DFT results

1. Ga2Ba2O5 (C2/m): DD-RSH-CAM calculated direct gap Eg,dir 5.979 eV
2. ZnCu2Hf (Fm-3m): PET-OMAD-S (machine-learned potential) longitudinal wave velocity of the polycrystalline aggregate 4.076 km s⁻¹, transverse elastic wave velocity in the polycrystal 1.818 km s⁻¹, θD from the mean sound velocity 252.8 K
3. Cd2SnPbAs4 (I-42m): BEEF-vdW average volume per atom 31 Å³ per atom
4. ordered AlP0.6Sb0.4 (R3m): mBEEF electron effective mass m* 0.38 mₑ
5. Hg2BeTeSe2 (Cmc21): DFT (PBEsol) electron effective mass m* 0.05 mₑ
6. Sc6AlGaSi4 (C2/m), +1.6% biaxial strain in the (001) plane, other dimensions held: DFT-LDA DOS within ~0.4 eV of EF 0.596 states/eV per atom
7. TaPd (P4/nmm), +1.6% uniaxial strain along [100], other dimensions held: HISS (remark: without LO-TO splitting) ω_max(Γ) 206 cm-1
8. Zr3O (R-3c): PET-MAD-S 1.6 (machine-learned potential) frequency of the lowest Γ-point optical mode (negative values denote imaginary frequencies) 107.2 cm-1
9. Ni3C (R-3c), +2% uniaxial strain along [11-20]: BEEF-vdW DOS within ~0.2 eV of EF 0.654 states/eV per atom, elastic strain energy 1.711 meV/atom, uniaxial normal stress (compression negative) 2.776 GPa
10. LaNaSe2 (P-3m1): GW (G₀W₀@HSE06) calculated bandgap energy 3.4 eV
11. TaCuAg2Te4 (P-42m), at a pressure of 3 GPa: hybrid DFT (HSE06) calculated direct gap Eg,dir 2.228 eV
12. In3BN2P2 (P-4m2), -1.5% biaxial strain in the (001) plane: DFT-LDA DOS within ~0.2 eV of EF 0.140 states/eV per atom
13. Ga2Si2O7 (C2/m): TASK electron effective mass m* 0.45 mₑ
14. SnSc2CaO6 (R3): DFT (PBEsol) elastic modulus C13 100.0 GPa, elastic modulus C33 216.5 GPa, elastic modulus C44 71.10 GPa, Poisson's ratio (Voigt–Reuss–Hill average) 0.305, longitudinal wave velocity of the polycrystalline aggregate 7.370 km s⁻¹, transverse elastic wave velocity in the polycrystal 3.900 km s⁻¹
15. WTaS3Te (P3m1), uniaxial ε_[1-100] = +3%, ε⊥ = 0: r2SCAN+D3(BJ) (remark: without LO-TO splitting) ω_max(Γ) 395 cm-1
16. CuMo (Pmma): DFT (r2SCAN) calculated bandgap energy 0.0 eV
17. Sn3Ge5 (I-42m): PET-OMat-S (machine-learned potential) highest Γ-point phonon frequency of the simulation cell 167.3 cm-1
18. Zr3NbCN3 (Pmm2): MS1 average volume per atom 12 Å³ per atom
19. Lu2Si2O7 (Fd-3m): DFT (r2SCAN) mean nearest-neighbour distance 1.879 angstrom, unit cell dimension a 9.511 angstrom, average nearest-neighbor distance at the 6-coordinate Si site 1.812 angstrom
20. ordered Ga2.5Al0.5NAs2 (P3m1): DFT (PBEsol) bulk modulus 83 GPa
21. La6Te4SO (C2/m), at a pressure of 2 GPa: hybrid DFT (HSE06) DOS within ~0.4 eV of EF 0.434 states/eV per atom
22. ordered Mg0.2Zn0.8Se0.6Te0.4 (R3m), biaxial ε∥ = +1%, (0001) plane: DFT (r2SCAN) elastic strain energy 1.689 meV/atom, average of the two in-plane principal stresses (tension taken as positive) 1.026 GPa
23. VCa5O6 (C2/m), uniaxial strain ∥ [010]: -2%: PBEsol+SOC (remark: not the ground state) largest atomic spin magnetic moment 2.445 Bohr magnetons, magnitude of the largest atomic orbital magnetic moment 0.038 Bohr magnetons
24. InAu2Ag4 (Cm): PET-OMAD-S (machine-learned potential) average volume per atom 17 Å³ per atom